{"compound": "Si dangling bond (backed by three Si) with Al in place of the Si near the interface of SiO2 on Si0.75Ge0.25(001) strained to Si", "system": "depth in Si₀.₇₅Ge₀.₂₅ = 0.8 Å, relative to interface 2", "method": "HSE06", "remark": "one site in one model; shallow levels aren't counted", "equilibrium defect charge state across the full band gap of Si₀.₇₅Ge₀.₂₅ [e]": 0.00}